Simulation summary

AM05 predicts that AgCdHgGaTe4 [I-4, No. 82] has an energy of mixing from AgCd2GaTe4 and AgHg2GaTe4 in the I-42m structure of 1.051 meV/atom.